Calculated properties

According to PBEsol, a (110) film of CdSnSb2 (about 14 Å thick, with As for the outermost Sb) has an ionisation energy of 4.63 eV. According to r2SCAN+rVV10, a two-dimensional (2D) nanosheet of AgInP$_2$Se$_6$ (#163) (4 layers) has an ionisation energy of 5.67 eV. At the PBEsol level, the (010) surface of GeSiN2O (Cc) (5.6 Å film) shows an ionisation energy of 6.41 eV. According to r2SCAN+D3(BJ), a sheet of InSbSe (Pm) (1 layer) (remark: doubtful) has an ionisation energy of 5.42 eV. According to PBEsol, BeCdSe$_2$(010) surface (#26) (7.0 Å film) has an ionisation energy of 5.54 eV. At the r2SCAN+D3(BJ) level, a sheet of BiTeCl (P63mc) (1 layer) (remark: doubtful) shows an ionisation energy of 6.13 eV. According to HSE06, Cs$_2$NaCrF$_6$(110) surface (#225) (6.1 Å film) has an ionisation energy of 6.46 eV. According to r2SCAN, the (11-20) surface plane of trigonal CoPbO6At (P312) (film 7.8 angstroms in thickness) has an ionisation energy of 6.24 eV.